Simulation summary

Q: What does PET-OMAD-S (machine-learned potential) give for BaSrSi4 (space group I-4m2)?
A: The bulk modulus is 51 GPa.